First-principles data

Within r2SCAN+rVV10, an individual Fe atom on the (111) surface of Au is found to have a nearest-neighbor Au distance at the saddle point of the minimum-barrier hop of 2.46 Å, an elevation above the unadsorbed surface's outermost atom at the activated state of the easiest hop of 1.72 Å, a Bader charge at the transition state for the most favourable hop of 0.68 e and a magnitude of the Hirshfeld atomic spin population N↑ − N↓ of the adatom at the easiest hop's saddle point of 3.48 μB.